When Zr2CO (Pmma) is calculated with DFT (PBEsol), the lowest zone-centre optic mode frequency (negative when imaginary) is 170.0 cm^-1, the e-ph coupling constant is 0.358 and the electron MFP at 300 K is 7.958 nm.
When NaPS (No. 11) is calculated with SevenNet-0 (machine-learned potential), the lowest zone-centre optic mode frequency (negative when imaginary) is 39.80 cm^-1.
When ZnHgTe₂ (No. 156) (under biaxial strain of +3% in the (112̄0) plane) is calculated with Stillinger-Weber (force field), the lowest zone-centre optic mode frequency (negative when imaginary) is 29.27 cm^-1.
When NaGaH₄ (No. 216) is calculated with DFT (PBEsol), the lowest zone-centre optic mode frequency (negative when imaginary) is -360.9 cm^-1, the average high-frequency dielectric constant is 3.463, the isotropically averaged refractive index n(λ → ∞) is 1.861 and the refractive index difference n_e − n_o is 0.000.
We ran DFT (PBEsol) on Cs₃AuI₂ (No. 139) and found that its lowest zone-centre optic mode frequency (negative when imaginary) is 15.32 cm^-1, its average high-frequency dielectric constant is 3.145, its isotropically averaged refractive index n(λ → ∞) is 1.774 and its refractive index difference n_e − n_o is -0.001.
We ran DFT (PBEsol) on W₂B (No. 140) (under biaxial strain of -0.75% in the (110) plane) and found that its lowest zone-centre optic mode frequency (negative when imaginary) is -58.01 cm^-1.
We ran HSE06 hybrid DFT on MgHg₂ZnTe₄ (No. 156) (strained +2.25% in shear between [112̄0] and [0001]) and found that its lowest zone-centre optic mode frequency (negative when imaginary) is 21.09 cm^-1.
We ran Stillinger-Weber (force field) on Cd4HgS4Te (I-4m2) and found that its lowest zone-centre optic mode frequency (negative when imaginary) is 52.47 cm^-1.
When Mn₂Sn (No. 139) is calculated with HISS (remark: doubtful), the lowest zone-centre optic mode frequency (negative when imaginary) is 116.6 cm^-1.
When IO₂F (No. 9) (+3% equibiaxial strain in (010), other strain components zero) is calculated with PET-OMat-S+D3(BJ) (machine-learned potential), the lowest zone-centre optic mode frequency (negative when imaginary) is 76.62 cm^-1.
When Mo3S2SeTe3 (Cm) (at 4 GPa) is calculated with rVV10, the lowest zone-centre optic mode frequency (negative when imaginary) is 78.67 cm^-1.
We ran MACE-MPA-0 (machine-learned potential) on CaYPd₄Ga₂ (No. 187) and found that its lowest zone-centre optic mode frequency (negative when imaginary) is 55.73 cm^-1.